DFT results

Formula; Symmetry; Method; Volume-specific absorption cross-section σ_abs/V of a small sphere in H₂O (400–700 nm) [μm²/μm³]; Volume-specific absorption cross-section σ_abs/V of a small sphere in H₂O (700–1350 nm) [μm²/μm³]
orthorhombic B4VY; No. 55; r2SCAN; 14; 5.1
monoclinic Au4La3Si2; No. 12; r2SCAN; 22; 5.3